DFT results

compound	space group	system	theory	remark	surface formation energy [J m⁻²]
Ti-Ni-Al compound TiNiAl2	P3m1	(11-20) facet, 8.4 Å thin film	DFT-HSE06	doubtful: it includes the strain energy of another functional's geometry	1.5
hafnium platinum selenide (Hf6PtSe2)	P-62m	(10-10) facet, 19.2 Å thin film	DFT-HSE06	doubtful: it includes the strain energy of another functional's geometry	1.2
Sc-Pd-Zn compound ScPd5Zn4	P4/mmm	(101) facet, 9.3 Å thin film	r2SCAN+SOC	doubtful: it includes the strain energy of another functional's geometry	1.6
Ca5ZnO6	C2/m	(010) surface, 5.0 Å film	vdW-DF3-opt2	doubtful: it includes the strain energy of another functional's geometry	1.8
strontium nickel phosphide (SrNi4P2)	Cmmm	(110) facet, 14.9 Å thin film	DFT-r2SCAN	-	1.4
Mg-La-Au-Zn compound Mg2LaAu4Zn	R-3m	(10-10) facet, 3.9 Å thin film	DFT-r2SCAN	-	1.0
In-Ga-Bi compound In6Ga2Bi	C2/m	(010) facet, 7.0 Å thin film	PET-OMAD-S (machine-learned potential)	-	0.4
Zr8N2O	C2/m	(010) facet, 3.8 Å thin film	MACE-MPA-0 (machine-learned potential)	-	1.9
titanium tin oxide (Ti6Sn2O)	P-3m1	(0001) facet, 9.4 Å thin film	SOGGA	doubtful: it includes the strain energy of another functional's geometry	2.1
PbBrI	Pnma	(010) surface, 11.2 Å film	DFT-PBEsol	-	0.2
Ba3Au4	Immm	(100) surface, 10.9 Å film	DFT-HSE06	doubtful: it includes the strain energy of another functional's geometry	0.6
MnFe2Al3	P4/mmm	(101) surface, 8.1 Å film	DFT-PBEsol	-	2.6
CoPt5	P-62m	(10-10) surface, 8.2 Å film	WC	doubtful: it includes the strain energy of another functional's geometry	2.4
Sc-Rh-In-Sn compound Sc3RhIn3Sn2	P-62m	(10-10) facet, 6.3 Å thin film	DFT-HSE06	doubtful: it includes the strain energy of another functional's geometry	0.9
Ca-Mg-Au-In compound CaMgAuIn	Cmc2_1	(010) facet, 15.6 Å thin film	PET-OMAD-S (machine-learned potential)	-	0.7
SnGe4C	Cm	(010) surface, 7.6 Å film	DFT-PBEsol	-	0.8
Sr-Ca-Ir compound Sr2Ca6Ir	Fm-3m	(111) facet, 6.5 Å thin film	DFT-HSE06	doubtful: it includes the strain energy of another functional's geometry	0.4
yttrium gold telluride (Y5AuTe4)	I4/m	(001) facet, 6.1 Å thin film	DFT-r2SCAN	-	0.5
Co-Ni-Cu compound CoNiCu2	P-6m2	(11-20) facet, 6.2 Å thin film	DFT-PBEsol	-	2.3
Ta4WRu	P4/mmm	(110) surface, 9.0 Å film	DFT-r2SCAN	-	2.9
Eu2PBr	R-3m	(11-20) surface, 8.4 Å film	DFT-HSE06	doubtful: it includes the strain energy of another functional's geometry	0.7
Nb-W compound NbW8	I4/mmm	(100) facet, 4.8 Å thin film	PET-OMat-S (machine-learned potential)	-	3.9
Ag-Al compound Ag4Al3	I4/mmm	(101) facet, 8.5 Å thin film	PET-OMat-S (machine-learned potential)	-	0.9
silver copper fluoride (AgCuF3)	Pnma	(100) facet, 11.1 Å thin film	SevenNet-l3i5 (machine-learned potential)	-	0.2